Simulation summary

With optB88-vdW//r2SCAN+rVV10, we obtain for tris(cyclopentadienyl)lanthanum adsorbed on OH-terminated amorphous HfO2 (6.7 OH nm⁻²) (1.19 nm² supercell) (remark: not checked against measurements; one patch of a glass that a learned potential made) an energy change on adsorption of the intact molecule (negative if bound) of -1.67 eV.
With optB88-vdW//r2SCAN+rVV10, we obtain for HfCl4 adsorbed on a full inhibitor layer of pinacolborane (bound by HBpin → BC6H12O2* + ½ H2; 2.7 per nm²), less one molecule per cell, on bare W(110) slab (1.48 nm² supercell) (remark: not checked against measurements; the inhibitors move aside, over an unknown barrier) an energy change on adsorption of the intact molecule (negative if bound) of -2.80 eV.
Calculations on bis(1-dimethylamino-2-propoxo)copper adsorbed on bare Cu(111) (1.48 nm² cell) with optB88-vdW//r2SCAN+rVV10 (remark: not checked against measurements; a lower, reacted state exists) yield an energy change on adsorption of the intact molecule (negative if bound) of -2.45 eV.
Calculations on tetrakis(ethylmethylamido)hafnium adsorbed on TiN(111), with a full layer of F in the places of the next N (0.93 nm² cell) with r2SCAN+rVV10 (remark: not checked against measurements; crowded by its periodic images) yield an energy change on adsorption of the intact molecule (negative if bound) of -0.98 eV.